Computed values

## Ti2NbW3Al10 [P4mm], +3% biaxial strain in the (110) plane
DFT (PBE) results
density of states within about 0.4 eV of the Fermi level: 0.521 states/eV per atom

## ordered Ta0.5Nb0.5C [Fd-3m]
DFT (r2SCAN) results
density of states within about 0.4 eV of the Fermi level: 0.316 states/eV per atom

## α-AgF2 [Pbca], +2% biaxial strain in the (001) plane
optB88-vdW results
density of states within about 0.4 eV of the Fermi level: 0.551 states/eV per atom
energy relative to the unstrained cell: 1.506 meV/atom
mean in-plane stress, positive in tension: 1.967 GPa

## elemental manganese (Mn) [I4/mmm]
DFT (LDA) results
density of states within about 0.4 eV of the Fermi level: 1.421 states/eV per atom
largest spin moment on one atom: 1.398 μB
lab value: Mn (γ): ordered moment = 2.4 μB (for Mn, antiferromagnetic)

## W2MoReTe8 [Pm], (001) biaxial strain, ε = -1.6%
DFT (PBE) results
density of states within about 0.4 eV of the Fermi level: 0.337 states/eV per atom

## Hf3Nb3CrN7 [Cm], (010) biaxial strain, ε = -0.75%
DFT (LDA) results
density of states within about 0.4 eV of the Fermi level: 0.324 states/eV per atom
energy relative to the unstrained cell: 2.139 meV/atom
mean in-plane stress, positive in tension: -4.239 GPa

## LaPbAlNbO6 [P4_2/mmc]
DFT (PBE) results
density of states within about 0.4 eV of the Fermi level: 0.326 states/eV per atom
energy relative to the F-43m order: 8.832 meV/atom

## Hf5CuSn3 [P6_3/mcm]
DFT (PBE) results
density of states within about 0.4 eV of the Fermi level: 0.706 states/eV per atom